Calculations on an m-ZrO2 (001) slab in vacuum (P21/c, 6 cation layers) (2×1 lateral cell, bare surfaces) with r2SCAN+rVV10 (remark: not checked against measurements) yield a surface stress component parallel to the 10.26 Å lattice vector (positive = tensile) of 0.05 N/m, a τ_⊥ (surface stress normal to the 10.26 Å cell edge, tension positive) of 3.32 N/m and an absolute in-plane shear surface stress parallel to the 10.26 Å cell edge of 0.16 N/m. Calculations on the isolated neutral S–La diatomic system (lowest-lying electronic state obtained) with scalar-relativistic r2SCAN yield a highest occupied molecular orbital energy at a separation of 0.6 Å of -3.42 eV, a highest occupied molecular orbital energy at a separation of 0.7 Å of -3.52 eV, a highest occupied molecular orbital energy at a separation of 0.8 Å of -3.53 eV, a highest occupied molecular orbital energy at a separation of 0.9 Å of -4.31 eV, a highest occupied molecular orbital energy at a separation of 1 Å of -2.50 eV and a highest occupied molecular orbital energy at a separation of 1.1 Å of -2.22 eV. Calculations on a free-standing 0.67 nm thick (110) film of Mo (Im-3m) (3 atomic layers, with 7.1 F atoms/nm² adsorbed in an ordered layer on the top face) with r2SCAN yield a F height above the topmost atom of the film of 1.54 angstrom and a shortest F–Mo adsorbate–substrate distance of 2.11 angstrom. With RPBE//r2SCAN+rVV10, we obtain for the reaction CH3* + H* → CH4(g) (recombinative desorption) at two neighbouring rebonded atoms at a step's foot (Si-CH3 and Ge-H) on otherwise Cl-saturated Si(001)(2×1) containing rebonded SB steps (4.73 nm² surface cell) (remark: r2SCAN+rVV10 missed its lab check on barriers) an E_act of 2.45 eV and a backward barrier from the adsorbed products of 1.10 eV. With LDA, we obtain for (Sc, Ta) co-doped SrTiO3 perovskite (1 Sc and 1 Ta on Ti sites per 8 f.u.) (stress-free monoclinic Cm phase, most stable ordering found, pseudocubic frame with a ≤ b ≤ c) (remark: not checked against measurements; functionals give different space groups; omits the quantum motion that keeps real SrTiO3 non-polar; includes local shifts around the defects) an avg. Ti polar shift ∥ a of 0.065 angstrom, a mean polar displacement Δ_Ti along b of 0.004 angstrom and an average polar displacement of Ti along c of 0.004 angstrom. Calculations on gaseous SnCl3(SMe) (name: trichloro(methanethiolato)tin) with binary-encounter-Bethe (BEB) theory on Hartree-Fock orbitals with an ωB97M-V threshold (remark: not checked against measurements) yield a total electron-impact ionization cross section at the peak of 18.2 Å² and an electron ionization (EI) cross-section peak energy of 69 eV. With HSE06+rVV10 on r2SCAN+rVV10 geometries, we obtain for single Ca atom on unsupported graphene with a six-carbon hole (one ring) functionalized with H, one per rim atom on all 6 rim atoms (remark: not checked against measurements) a cross-layer diffusion barrier starting at the landing site of 1.71 eV. Calculations on a Zn atom (bonded to 4 O; 2.46 Å from the defect) at interstitial H (charge -1; as H on metal; nearest metals Ga at 1.5 Å, Ga at 2.3 Å, Zn at 2.5 Å, Zn at 3.0 Å and Ga at 3.1 Å) in amorphous In-Ga-Zn oxide (In:Ga:Zn = 1:1:4) with r2SCAN (remark: such values missed their lab check; a learned potential made the glass; usually not the lowest form at this charge) yield a QCC C_Q for Zn-67 of -22.6 MHz and an asymmetry parameter η of the electric field gradient tensor of 0.78. With HSE06 on r2SCAN geometries, we obtain for Mn on Ga's site at the threading screw (c-type) dislocation in GaN (P63mc) (Burgers vector [0001], line along [0001], lowest core structure found, one defect per 10.4 Å of line) (remark: not checked against measurements) a (0/-1) transition level above the bulk valence band maximum for the defect in bulk material of 1.62 eV. Calculations on gaseous WI5⁻ (anion of: tungsten pentaiodide) with ωB97M-V//ωB97X-D3(BJ) yield a multiplicity of the most stable spin state of 3. With transition-state theory on rev-vdW-DF2//r2SCAN+rVV10, we obtain for pyridine adsorbed on amorphous Al2O3 with 7.2×10¹⁴ OH/cm² (1.11 nm² supercell) (remark: not checked against measurements; includes a surface proton's move; one patch of a glass that a learned potential made; the slab has a lower form) a k_B T² d ln k_des/dT for molecular desorption at 250 °C of 1.20 eV, a base-10 logarithm of the rate constant for desorption of the intact molecule in s⁻¹ at 150 °C of 2.8, a base-10 logarithm of the rate constant for desorption of the intact molecule in s⁻¹ at 250 °C of 5.6, a base-10 logarithm of the rate constant for desorption of the intact molecule in s⁻¹ at 350 °C of 7.4 and a base-10 logarithm of the rate constant for desorption of the intact molecule in s⁻¹ at 450 °C of 8.7. Calculations on the reaction Al(OH)2(H2O)-OAl(OH)2(H2O) + HO2⁻ (aq, Al-O cleavage, anion O-O bond kept, Al2O3 cluster model) (3 additional explicit water molecules, 1 M etchant, pathway in which the metal first binds the incoming group) with PBE0-D3(BJ)/SMD//B3LYP-D4 (remark: this method missed its lab check; the change with temperature is unreliable; the metal has fewer neighbors than in many solids, so may react far more easily than its film; the metal may hold too few waters; ωB97M-V's barriers on metals are below measured ones; forms with a further bridge, which can be much lower, were left out) yield a log10(k_Eyring/s⁻¹) per bond at 80 °C with 1 mol/L etchant of 4.7. With r2SCAN on r2SCAN+rVV10 geometries, we obtain for a Zr atom (bonded to 3 N and 5 C, and to Si of the surface) of intact adsorbed ZrCp(NMe2)3 on clean Si(100)-p(2×2) with buckled dimers (coverage 0.85 × 10¹⁴ cm⁻²) (remark: partly dissociated, with a bond stretched by over 18%) a ground-state q_Bader(Zr) of 2.15 e. Calculations on an isolated neutral Mg–Mg atom pair (for the lowest-energy unrestricted determinant found) with scalar-relativistic r2SCAN yield a ⟨S²⟩ value at R = 0.8 Å of 2.01, a ⟨S²⟩ value at R = 0.9 Å of 2.01, a ⟨S²⟩ value at R = 1 Å of 2.01, a ⟨S²⟩ value at R = 1.1 Å of 2.02, a ⟨S²⟩ value at R = 1.2 Å of 2.02 and a ⟨S²⟩ value at R = 1.3 Å of 2.02. With r2SCAN, we obtain for a Ga atom (bonded to 5 O at 1.84 to 2.28 Å) in amorphous InGaO_x (In/Ga = 1/5) (melt-quench model no. 2, without defects) (remark: such values missed their lab check; a learned potential made the glass) a ⁷¹Ga quadrupole coupling constant (C_Q) of 19.4 MHz and an asymmetry parameter η of the electric field gradient tensor of 0.59. With PBEsol, we obtain for perovskite SrHfO3 ((001) film at +3% biaxial strain, space group Pnma, pseudocubic axes a ≤ b) (remark: the same calculation in PBEsol on the r2SCAN+rVV10 structure missed its lab check) an electronic contribution to the permittivity along a of 4.47, an optical dielectric constant along the b axis of 4.47 and a c-axis electronic dielectric constant of 4.40.